formula	symmetry	system	functional	result
scandium nickel gallium oxide (Sc2NiGaO6)	#146	-	v2-sregTM	average DOS within approximately ±0.2 eV of the Fermi level 0.317 states/eV per atom; spin polarisation of the electronic states near the Fermi level 100 %; maximum spin magnetic moment on a single atom 0.899 μ_B
intermetallic Ta3Pd2	#139	+3% biaxial strain in the (100) plane	LAK	average DOS within approximately ±0.2 eV of the Fermi level 0.646 states/eV per atom